scandium trialuminide [Pm-3m], Ge_Al defect, Δμ_i ≤ 0 and vacancy E_f ≥ 0 as the only bounds on the rich limits, no limits from other compounds by PBEsol on r2SCAN geometries (remark: not checked against measurements) => solution energy (Al-rich, Ge from bulk Ge) 0.12 eV, solution energy (Sc-rich, Ge from bulk Ge) -0.51 eV
titanium disilicide [Fddd], Ge_Ti defect by DFT-r2SCAN (remark: not checked against measurements) => solution energy (against bulk Ge and bulk Ti) 5.08 eV
TiAl3 [I4/mmm], Au on Al's site, the lowest of the inequivalent sites by DFT-r2SCAN (remark: not checked against measurements) => solution energy (against bulk Au and bulk Al) 0.20 eV
a-SiO2 of ordinary density, built by bond switching, containing one interstitial Al atom, +3 charge state, Fermi level at the middle of the gap, averaged over supercells using the most stable site in each by DFT-r2SCAN (remark: not checked against measurements; the glass is a bond-switching model) => solution energy (against bulk Al) 4.17 eV, solution energy (against a free Al atom) 0.58 eV
non-crystalline SiCN hydrogenated to 39 at.% H (cell formula Si36N22C28H54), one He atom, at the minimum-energy site of one simulation cell, centre 2.29 Å from the closest atom of the guest-free glass, closest contact He···H = 2.30 Å by r2SCAN on r2SCAN+rVV10 geometries (remark: not checked against measurements; the glass is a bond-switching model) => solution energy (from the free gas, negative if bound) 0.01 eV
tantalum monocarbide [Fm-3m], Pt_C defect by DFT-r2SCAN (remark: not checked against measurements) => solution energy (against bulk Pt and diamond) 4.12 eV
amorphous SiN:H containing 20 at.% hydrogen (modeled as Si44N62H26), one He atom, at the minimum-energy site of one simulation cell, centre 2.69 Å from the closest atom of the guest-free glass, closest contact He···H = 2.69 Å by r2SCAN+rVV10 (remark: not checked against measurements; the glass is a bond-switching model) => solution energy (from the free gas, negative if bound) -0.04 eV, zero-point correction to the solution energy 0.01 eV
molybdenum mononitride [Pnma], Ni_Mo defect, Δμ_i ≤ 0 and vacancy E_f ≥ 0 as the only bounds on the rich limits, no limits from other compounds by DFT-r2SCAN (remark: not checked against measurements; the perfect host can distort, which makes this less sure) => solution energy (Mo-rich, Ni from bulk Ni) 1.71 eV, solution energy (N-rich, Ni from bulk Ni) 0.68 eV